Simulation summary

formula  space group  case  method  remark  result
Ge4SeS3  No. 2  point defect Pt_i, atomically ordered alloy  HSE06 hybrid DFT  a lower state may be missing; a further charge may be stable; this method missed its lab check  highest thermodynamically stable charge state 2 e; lowest value of q among the stable charge states 0.00 e
cubic cadmium telluride  -  point defect In_Cd  r²SCAN+rVV10 with HSE06 band edges  this method missed its lab check  highest thermodynamically stable charge state 1 e; lowest value of q among the stable charge states 0.00 e
zinc-blende ZnS  No. 216  point defect Ti_i  DD-RSH-CAM  a lower state may be missing; a charge may not be stable; this method missed its lab check  highest thermodynamically stable charge state 4 e
InAlP2  No. 115  point defect Nb_In  HSE06 hybrid DFT  a charge may not be stable  highest thermodynamically stable charge state 2 e; lowest value of q among the stable charge states -1 e
MgZn3Se4  No. 215  point defect Co_i, atomically ordered alloy  DD-RSH-CAM  a lower state may be missing; a further charge may be stable; this method missed its lab check  highest thermodynamically stable charge state 2 e; lowest value of q among the stable charge states 0.00 e
InAl3P4  No. 215  point defect Rh_In, atomically ordered alloy  r²SCAN with HSE06 band edges  -  highest thermodynamically stable charge state 2 e
fluorite calcium fluoride  -  point defect C_F  DD-RSH-CAM  -  highest thermodynamically stable charge state 5 e; lowest value of q among the stable charge states -3 e
InAl3As4  No. 215  point defect Ti_i, atomically ordered alloy  r²SCAN with HSE06 band edges  a lower state may be missing; a charge may not be stable; a further charge may be stable  highest thermodynamically stable charge state 4 e
MgZn7Se8  No. 216  point defect Ir_Mg, atomically ordered alloy  DD-RSH-CAM  -  highest thermodynamically stable charge state 2 e; lowest value of q among the stable charge states -1 e
GaAlSb2  No. 115  point defect Be_Al, atomically ordered alloy  r²SCAN+rVV10 with HSE06 band edges  this method missed its lab check  highest thermodynamically stable charge state 0.00 e; lowest value of q among the stable charge states -1 e
HfZrO4  Cmmm  Re on Hf's site  HSE06 hybrid DFT  -  highest thermodynamically stable charge state 3 e
luzonite Ga3AlAs4  -  point defect O_As, atomically ordered alloy  r²SCAN with HSE06 band edges  a further charge may be stable; this method missed its lab check  highest thermodynamically stable charge state 1 e; lowest value of q among the stable charge states -1 e